Simulation summary

molybdenum occupying one sulfur site in a single layer of 2H-MoS2 in vacuum with both in-plane lattice constants expanded by 2% was studied in rev-vdW-DF2 (remark: not checked against measurements), where its formation energy when neutral (from bcc Mo and α-S) equals 5.49 eV, its formation energy when neutral (Mo-rich) equals 4.17 eV and its formation energy when neutral (S-rich) equals 8.13 eV.

S on Se's site in free-standing monolayer 2H-WSe2 was studied in HSE06 (remark: not checked against measurements), where its formation energy when neutral (from α-S and solid Se) equals -0.39 eV.

Within rev-vdW-DF2, As on S's site in free-standing monolayer 2H-WS2 (remark: not checked against measurements) is found to have a formation energy when neutral (from solid As and α-S) of 2.27 eV.